DFT results

PW91 gives SrCaHfNbO<sub>6</sub> (space group F-43m) a density of states within about 0.2 eV of the Fermi energy of 0.218 states/eV per atom.

MACE-MPA-0 (machine-learned potential) predicts that alpha-cristobalite SiO2 (space group P41212) has an energy per atom referenced to the C2221 structure of -0.76 meV per atom.

B3PW91 gives HgS (space group P6<sub>3</sub>mc) (+2.25% biaxial strain in the (0001) plane, other dimensions held) a calculated E<sub>gap</sub> of 0.00 eV. Experiment gives unstrained HgS (P3121) a band gap of 2.0 eV (red form).

GGA-PBEsol predicts that Al<sub>4</sub>GaN<sub>5</sub> (space group R3m) has a density of 3.858 g/cm³, a mean NN distance of 1.898 Å, an a-axis lattice constant of 3.113 Å, a cell parameter along the c axis of 38.12 Å and an average distance from the Al site to its 4 nearest neighbors of 1.900 Å.

LDA predicts that TaMoSe<sub>2</sub>Te<sub>2</sub> (space group P3m1) (+2.4% biaxial strain in the (0001) plane) has a calculated E<sub>gap</sub> of 0.00 eV.

PET-OMat-S (machine-learned potential) gives ZrMo3Fe3Ge6 (space group Cmm2) (remark: not the ground state; without LO-TO splitting) a highest optical phonon frequency at Γ of 314 cm^-1.

PW91 gives HfZr<sub>3</sub>O<sub>8</sub> (space group P-4m2) (-0.8% biaxial strain in the (001) plane) a volume of 11.4 Å³ per atom.

PET-OMat-S (machine-learned potential) gives TiMoSe<sub>2</sub> (space group P-3m1) a frequency of the lowest Γ-point optical mode (negative values denote imaginary frequencies) of 142.3 cm^-1.

r²SCAN predicts that CdSe (space group P63/mmc) has a calculated min. direct gap of 0.933 eV. In the lab, CdSe (P63mc) shows a band gap of 1.74 eV (300 K).

r²SCAN predicts that Ga<sub>5</sub>PAs<sub>4</sub> (space group Cm) has a directionally averaged hole effective mass (harmonic mean) of 0.143 m0.

GGA-PBE gives Hf<sub>3</sub>InN<sub>4</sub> (space group Pm-3m) (remark: doubtful: the average over energy may be far from the value at the Fermi level itself, and can even change the other way) a density of states within about 0.2 eV of the Fermi energy of 0.277 states/eV per atom.

r²SCAN predicts that MgGeN<sub>2</sub> (space group R3m) (remark: doubtful: it includes the strain energy of another functional's geometry) has an E<sub>f</sub> of -0.48 eV/atom.